Calculations on monoclinic (P21/c) Hf0.5Zr0.5O2 with Ga on 3.12% of the cation sites and P on 3.12% of the cation sites (stress-free, one quasi-random Hf15Zr15GaPO64 cell) with r2SCAN+rVV10 yield a monoclinic angle of 99.6 deg and a volume per cation of 34.74 Å3.